First-principles data

compound & space group & case & functional & mean electronic relative permittivity & long-wavelength refractive index (mean over directions) \\
\hline
CaInCl3 & Cmcm & on the lattice of CaInBr3 & GGA-PBEsol & 3.382 & 1.839 \\